First-principles data

Compound, Symmetry, Case, Theory, Isotropic ¹³C hyperfine coupling a [MHz], Axial ¹³C hyperfine coupling b (A∥ = a + 2b) [MHz], Net spin on the atom (in its Voronoi cell) [electrons]
4H-SiC, P63mc, "B on C's site next to Ga on Si's site, 4H polytype, charge -1, spin 1/2, on the hexagonal site of Si and the quasi-cubic site of C, about Cs symmetry, nucleus: C with 4 Si at 1.87 to 1.90 Å, 2.99 Å from the atom with the most spin, mean of 2 alike", DD-PBE0 on HSE06 geometries, 14.3, 5.60, 0.051